First-principles data

Crystal & Symmetry & Case & Functional & Remark & Result \\
\hline
monoclinic Y3Te2Se2 & C2/m & - & PET-OMat-S (machine-learned potential) & - & lowest Γ-point phonon frequency excluding acoustic modes (imaginary reported as negative) 63.13 1/cm \\
tetragonal Hg2Zn5Se7 & I-4m2 & - & Stillinger-Weber (force field) & - & lowest Γ-point phonon frequency excluding acoustic modes (imaginary reported as negative) 32.11 1/cm \\
tetragonal Pt8Ag & I4/mmm & - & DFT (PBEsol) & - & lowest Γ-point phonon frequency excluding acoustic modes (imaginary reported as negative) 19.66 1/cm \\
tetragonal Au5Cu3 & I4mm & - & DFT (PBEsol) & - & lowest Γ-point phonon frequency excluding acoustic modes (imaginary reported as negative) 60.06 1/cm \\
trigonal ZrTe2 & P-3m1 & - & optB88-vdW & - & lowest Γ-point phonon frequency excluding acoustic modes (imaginary reported as negative) 98.96 1/cm \\
tetragonal KCuIn2Se4 & I-42m & - & MACE-MPA-0 (machine-learned potential) & - & lowest Γ-point phonon frequency excluding acoustic modes (imaginary reported as negative) 34.55 1/cm \\
tetragonal ordered In4.5Ga0.5Pb & P4/mmm & - & DFT (PBEsol) & - & lowest Γ-point phonon frequency excluding acoustic modes (imaginary reported as negative) 13.28 1/cm \\
ZrMoSn2S8 & C2/m & - & MACE-MPA-0 (machine-learned potential) & - & lowest Γ-point phonon frequency excluding acoustic modes (imaginary reported as negative) -26.41 1/cm \\
hexagonal YNiPb & P6_3/mmc & - & DFT (PBEsol) & - & lowest Γ-point phonon frequency excluding acoustic modes (imaginary reported as negative) -47.69 1/cm \\
trigonal Lu2CN2O2 & P-3m1 & - & r2SCAN meta-GGA & - & lowest Γ-point phonon frequency excluding acoustic modes (imaginary reported as negative) 93.89 1/cm \\
In3GaAs3Sb & Cm & - & PET-MAD-S 1.6+D3(BJ) (machine-learned potential) & - & lowest Γ-point phonon frequency excluding acoustic modes (imaginary reported as negative) 39.98 1/cm \\
hexagonal Ti4InSnC2 & P-6m2 & - & HSE06 hybrid DFT & - & lowest Γ-point phonon frequency excluding acoustic modes (imaginary reported as negative) 70.48 1/cm \\
tetragonal LaIr2In2 & I4/mmm & - & SevenNet-l3i5 (machine-learned potential) & doubtful: it relaxed to a cell whose proportions differ from the given one's by over 8% & lowest Γ-point phonon frequency excluding acoustic modes (imaginary reported as negative) -48.24 1/cm \\
orthorhombic Pb6S2SeTe3 & Pmmm & - & PET-OMat-S (machine-learned potential) & - & lowest Γ-point phonon frequency excluding acoustic modes (imaginary reported as negative) -78.76 1/cm \\
hexagonal ScGaO3 & P6_3/mmc & - & DFT (PBEsol) & - & lowest Γ-point phonon frequency excluding acoustic modes (imaginary reported as negative) 71.36 1/cm; mean clamped-ion dielectric constant 4.816; long-wavelength index of refraction (isotropic average) 2.195; signed birefringence (n_ε − n_ω) -0.076 \\
tetragonal SrRh2SiGe & I4mm & - & PET-MAD-S 1.6 (machine-learned potential) & - & lowest Γ-point phonon frequency excluding acoustic modes (imaginary reported as negative) 128.2 1/cm \\
cubic BaCrSe3 & Pm-3m & - & DFT (PBEsol) & not the ground state & lowest Γ-point phonon frequency excluding acoustic modes (imaginary reported as negative) -137.1 1/cm \\
CaHgPH & P63mc & - & MACE-MPA-0 (machine-learned potential) & - & lowest Γ-point phonon frequency excluding acoustic modes (imaginary reported as negative) 44.65 1/cm \\
C20H13Br2N & P-1 & - & rVV10 & - & lowest Γ-point phonon frequency excluding acoustic modes (imaginary reported as negative) 19.80 1/cm \\
PtAuPb2 & P-3m1 & - & DFT (PBEsol) & - & lowest Γ-point phonon frequency excluding acoustic modes (imaginary reported as negative) 69.45 1/cm \\
BeCd6Se7 & R3 & - & PET-OMAD-S+D3(BJ) (machine-learned potential) & - & lowest Γ-point phonon frequency excluding acoustic modes (imaginary reported as negative) 40.59 1/cm \\
trigonal Co5Pd & P-3m1 & - & MACE-MPA-0 (machine-learned potential) & - & lowest Γ-point phonon frequency excluding acoustic modes (imaginary reported as negative) 71.00 1/cm \\
tetragonal YGaH4F2 & I4/mmm & - & DFT (PBEsol) & - & lowest Γ-point phonon frequency excluding acoustic modes (imaginary reported as negative) -253.2 1/cm \\
monoclinic C10H6B2F4N4 & C2/m & at 2 GPa & HSE06+D3(BJ) & - & lowest Γ-point phonon frequency excluding acoustic modes (imaginary reported as negative) 75.20 1/cm \\